HSE06 run on zinc blende gallium antimonide (#216), W_Ga defect, 1 in 16 (remark: doubtful: a missing or small moment may come from starting with too little spin, or none) finished: net spin moment of the cell = 1 μB, largest spin moment on one atom = 0.837 μB
PBEsol run on Mg6TiO8 (#225), Ga_Mg defect, 4.17% Ga (remark: doubtful: the cell isn't fully relaxed) finished: net spin moment of the cell = 0.499 μB, largest spin moment on one atom = 0.238 μB
r2SCAN run on Gd2SnS5 (#55), Ca_Gd defect, 1 in 8 (remark: doubtful) finished: net spin moment of the cell = 48.33 μB, largest spin moment on one atom = 7.005 μB
PBEsol run on clinopyroxene magnesium metagermanate, Mo_Ge defect, 1 in 8 finished: net spin moment of the cell = 1.926 μB
r2SCAN run on Sr3CaS4 (P4/mmm), P substituting for S (next to 6 Sr), 1 in 16 finished: net spin moment of the cell = 1 μB, largest spin moment on one atom = 0.628 μB
AM05 run on geikielite (magnesium metatitanate) (#148), Na_Ti defect, 1 in 8 finished: net spin moment of the cell = 3 μB, largest spin moment on one atom = 0.515 μB
PBEsol+SOC run on LaYCN2O2 (#156), neutral v_La defect, 28-atom cell finished: net spin moment of the cell = 2.988 μB, largest spin moment on one atom = 0.555 μB, largest orbital moment on one atom, in size = 0.003 μB
vdW-DF-cx run on Cs2NaMnH6 (P-3m1), neutral H vacancy, 30-atom cell finished: net spin moment of the cell = 6.998 μB, largest spin moment on one atom = 2.770 μB
r2SCAN+D3(BJ) run on SnP2O6F2 (#147), Ge_P defect, 1 in 6 finished: net spin moment of the cell = 1 μB, largest spin moment on one atom = 0.207 μB
v2-sregTM run on ScCrS3 (#148), Lu_Sc defect, 1 in 6 finished: net spin moment of the cell = 17.98 μB, largest spin moment on one atom = 2.868 μB
PBEsol run on B1 niobium monocarbide, Mn_Nb defect, 1 in 16 (remark: doubtful) finished: net spin moment of the cell = 1.726 μB
PBEsol+SOC run on hexagonal lithium peroxide (#194), Fe_Li defect (site 1 of 2), 1 in 36 finished: net spin moment of the cell = 2.997 μB, largest spin moment on one atom = 2.921 μB, largest orbital moment on one atom, in size = 0.591 μB
r2SCAN+D4 run on BaZnCl4 (#60), neutral v_Ba defect, 24-atom cell finished: net spin moment of the cell = 2 μB, largest spin moment on one atom = 0.243 μB
r2SCAN run on double perovskite Ba2MgTeO6, vanadium substituting for Te, 1 in 4 finished: net spin moment of the cell = 1 μB, largest spin moment on one atom = 0.138 μB
PBEsol run on β-gallium(III) oxide, Ni_Ga defect (4-fold site), 1 in 12 finished: net spin moment of the cell = 3 μB, largest spin moment on one atom = 1.784 μB
LDA run on ZnInPS (#160), Ga_Zn defect, 1 in 7 (remark: doubtful: the moment doesn't fit the electron count, so bands are partly filled on this k-mesh) finished: net spin moment of the cell = 0.845 μB, largest spin moment on one atom = 0.257 μB
PBEsol+U+SOC run on cesium tetrachloroferrate(III) (CsFeCl4) (#62), neutral Cl_i defect, 24-atom cell finished: net spin moment of the cell = 18.99 μB, largest spin moment on one atom = 4.050 μB, largest orbital moment on one atom, in size = 0.041 μB
rVV10 run on TaCl3Br (Immm), S substituting for Br, 1 in 8 finished: net spin moment of the cell = 1 μB, largest spin moment on one atom = 0.265 μB
r2SCAN+D3(BJ)-ATM run on BiRuF6 (#148), Ti_Ru defect, 1 in 4 (remark: doubtful: the moment doesn't fit the electron count, so bands are partly filled on this k-mesh) finished: net spin moment of the cell = 2.918 μB, largest spin moment on one atom = 0.602 μB
r2SCAN+rVV10 run on Hg7STe6 (I-4m2), neutral Hg vacancy (site 1 of 4), 28-atom cell (remark: doubtful: the moment doesn't fit the electron count, so bands are partly filled on this k-mesh) finished: net spin moment of the cell = 0.502 μB, largest spin moment on one atom = 0.069 μB
N12-SX run on CrHfCN (#156), neutral v_Cr defect (site 3 of 3), 48-atom cell finished: net spin moment of the cell = 28 μB, largest spin moment on one atom = 2.675 μB
HLE17 run on KNaZn3O4 (#8), neutral Na_Zn defect (site 2 of 3), 27-atom cell finished: net spin moment of the cell = 1.005 μB, largest spin moment on one atom = 0.408 μB
r2SCAN run on Sr3Sc4O9 (#146), Cd_Sc defect (site 2 of 4), 1 in 8 finished: net spin moment of the cell = 1 μB, largest spin moment on one atom = 0.170 μB
r2SCAN run on Mg3Cd3S4Te2 (#156), neutral v_Cd defect (next to 1 S and 3 Te), 48-atom cell (remark: doubtful) finished: net spin moment of the cell = 0.215 μB, largest spin moment on one atom = 0.037 μB
TASK run on wadsleyite (magnesium orthosilicate) (#74), Zn_Si defect, 1 in 4 finished: net spin moment of the cell = 1.997 μB, largest spin moment on one atom = 0.451 μB
PBEsol run on Rb2NaMnO4 (#11), S_O defect (site 1 of 3), 1 in 16 finished: net spin moment of the cell = 8 μB, largest spin moment on one atom = 1.447 μB
rev-vdW-DF2 run on SiSTe (P-1), Sb substituting for Si, 1 in 12 (remark: doubtful) finished: net spin moment of the cell = 0.058 μB, largest spin moment on one atom = 0.009 μB
r2SCAN+rVV10 run on cubic CaSiO3 perovskite (Pm-3m), Bi substituting for Si, 1 in 8 finished: net spin moment of the cell = 0.926 μB, largest spin moment on one atom = 0.156 μB
PBEsol run on K3Ag3Os3I2Cl16 (#1), middle pair finished: net spin moment of the cell = 6 μB, largest spin moment on one atom = 1.129 μB, interaction energy of the pair (negative for attraction) = -0.046 eV
HSE06 run on paramelaconite (Cu4O3), Mo_Cu defect (2-fold site), 1 in 16 (remark: doubtful: the cells may be in different spin or electronic states, so their differences needn't come from the stated change) finished: net spin moment of the cell = 10.99 μB
PBEsol run on In6N4PAs (#156), neutral As_In defect (site 5 of 6), 36-atom cell (remark: doubtful) finished: net spin moment of the cell = 0.234 μB, largest spin moment on one atom = 0.040 μB
LDA run on In8Te2Se3S3, N_Se defect (site 3 of 3) in a sheet, 1 in 6 finished: net spin moment of the cell = 1 μB, largest spin moment on one atom = 0.490 μB